DFT results

As-for-Si substitution at the Σ11 (113)[1-10] symmetric tilt grain boundary in cubic fluorite-type NiSi2, A = 0.72 nm² per solute
functional: GGA-PBEsol
remark: not checked against measurements
lowest segregation energy, referenced to a substitutional site in bulk NiSi2 (negative values favour segregation): -0.49 eV